{"compound": "cubic RuAl (ruthenium monoaluminide)", "space_group": "Pm-3m", "system": "chromium atom occupying a ruthenium lattice site, rich limits from the elemental reference phases or the onset of spontaneous vacancy formation, neglecting secondary compound phases", "method": "r2SCAN", "remark": "not checked against measurements", "defect formation energy of dissolved Cr, Ru-rich chemical potentials, bulk Cr reference [eV]": 0.64, "defect formation energy of dissolved Cr, Al-rich chemical potentials, bulk Cr reference [eV]": -0.79}
{"compound": "an O vacancy with added H and OH near the interface of SiO2 on Si(001) (model 2)", "system": "0.8 Å into the Si from interface 1", "method": "HISS", "remark": "one site in one model; one charge is only metastable; a lower structure may be missing; the same calculation in HSE06 missed its lab check", "energy of the +2/0 charge transition level above the valence-band maximum of silicon [eV]": -0.30, "energy of the +1/0 charge transition level above the valence-band maximum of silicon [eV]": -1.07}